Simulation summary

PET-MAD-S 1.6 (machine-learned potential) run on Be1 Te2 Zn1 (Pmc21) finished: G_Hill = 30.47 GPa, VRH Young's modulus = 76.05 GPa, Poisson's ratio (Hill) = 0.248, aggregate compressional wave velocity VP = 4.122 km/s, vt (polycrystal) = 2.386 km/s, Debye temperature from elastic constants = 267.6 K